Computed values

CCSD(T)//ωB97X-D3(BJ) run on e + Ir(CO)(NO) → NO + Ir(CO)+ + 2e (dissociative ionization, gas phase) (remark: not checked against measurements; a large triples correction) finished: thermodynamic threshold energy at 0 K = 11.29 eV
HSE06 run on an O vacancy holding one H in amorphous Ga-Zn oxide (Ga:Zn = 1:2), mean over sites (remark: a learned potential made the glass; not checked against measurements) finished: reaction energy per H atom for vacancy filling by H₂ gas (negative if favourable), vacancy charge 0 empty and +1 filled, EF at the conduction band minimum = -0.05 eV, reaction energy per H atom for vacancy filling by H₂ gas (negative if favourable), vacancy charge +2 empty and +1 filled, EF at the conduction band minimum = -1.10 eV
r2SCAN+SOC + Boltzmann transport with a constant relaxation time run on YNiGa₂ (#63), relaxed using the r2SCAN functional, a the shortest axis and b the longest (remark: the same calculation in r2SCAN missed its lab check on Hall coefficients for a constant mean free path; so anisotropic that a polycrystal's value can lie far from the mean) finished: normal Hall coefficient at 295 K (low field along a, negative for n-type conduction) = 0.838 ×10⁻¹⁰ m³/C, ordinary low-field Hall coefficient RH for B ∥ b at 295 K (negative for electrons) = 2.88 ×10⁻¹⁰ m³/C, low-field ordinary Hall coefficient RH at 295 K for B ∥ c = 3.77 ×10⁻¹⁰ m³/C, direction-averaged ordinary low-field Hall coefficient RH at 295 K (negative for electrons) = 2.50 ×10⁻¹⁰ m³/C
optB88-vdW//rev-vdW-DF2 run on reaction Ru(tmm)(CO)3(g) → Ru(s) + 4 C(s) + 3/2 CO2(g) + 3/2 CH4(g), tmm: trimethylenemethane (remark: this method missed its lab check, putting depositions too far uphill) finished: ΔEel for the reaction = -3.28 eV, Gibbs free energy change at 200 °C for gaseous reactants and products each at 1 bar = -4.26 eV, Gibbs free energy change at 300 °C for gaseous reactants and products each at 1 bar = -4.45 eV, Gibbs free energy change at 400 °C for gaseous reactants and products each at 1 bar = -4.64 eV
RPBE//rev-vdW-DF2 run on I adatom overlayer on Co(0001), A = 0.85 nm² (remark: not checked against measurements) finished: ΔEf per adsorbate at 1.2 nm^-2 vs. I2(g), mean = -1.57 eV, ΔEf per adsorbate at 2.4 nm^-2 vs. I2(g), mean = -1.53 eV, ΔEf per adsorbate at 3.5 nm^-2 vs. I2(g), mean = -1.53 eV, ΔEf per adsorbate at 4.7 nm^-2 vs. I2(g), mean = -1.52 eV, ΔEf per adsorbate at 5.9 nm^-2 vs. I2(g), mean = -1.28 eV, ΔEf per adsorbate at 7.1 nm^-2 vs. I2(g), mean = -1.04 eV
ωB97X-D3(BJ) run on gaseous MoCl3Br⁻, quartet, anion of: bromotrichloromolybdenum finished: min. Mo-Cl distance (centre to ligand) = 2.298 Å, longest Mo–Cl distance from the central atom to a ligand = 2.365 Å, Mo–Br interatomic distance = 2.516 Å, smallest ∠(Br–Mo–Cl) = 100 deg, widest Br–Mo–Cl angle = 143 deg, smallest angle between two Mo–Cl bonds at the same Mo atom = 100 deg
r2SCAN run on amorphous multicomponent oxide with In, Ga and Zn cations in a mole ratio of 1:1:4, O atom (bonded to 4 Zn at 1.94 to 2.05 Å), non-defective cell, melt-quench realization 4 (remark: such values missed their lab check; a learned potential made the glass) finished: C_Q(¹⁷O) = 3.84 MHz, quadrupolar asymmetry parameter ηQ = 0.72
ωB97M-V//r2SCAN+rVV10 run on acetic acid adsorbed on amorphous HfO2 with 6.7 F per nm², coverage 0.84 per nm², reacted: split into C2H3O2 (on Hf) and H (on O), 1 O-H bond opened (remark: not checked against measurements; one small patch, and a learned potential made the glass; the surface is metastable, as it has a lower form; other products may be lower) finished: reactive adsorption energy from the gas (negative if exothermic) = -1.78 eV